Simulation summary

| Formula | Symmetry | System | Functional | Remark | Result |
|---|---|---|---|---|---|
| SrLaCd2Si2 | Pmma | - | TM | - | electronic density of states near the Fermi level (within about 0.4 eV) 0.530 states/eV per atom |
| PdNiPtSi2 | Pmc2_1 | (100) plane strained biaxially by +2.4%, remaining dimensions unchanged | SevenNet-0 (machine-learned potential) | doubtful: it relaxed to a cell whose proportions differ from the given one's by over 8% | strain energy 19.09 meV/atom; mean in-plane stress (negative in compression) 9.002 GPa |
| AuCu2AsSe4 | P-42m | - | MS-B86bl | - | formation energy from the elements 0.10 eV atom⁻¹ |
| CoNi5 | C2/m | (001) plane strained biaxially by +2%, remaining dimensions unchanged | optB88-vdW | - | electronic density of states near the Fermi level (within about 0.2 eV) 1.350 states/eV per atom; spin polarisation in the vicinity of the Fermi level -76.22 %; maximum local spin moment 1.704 μB |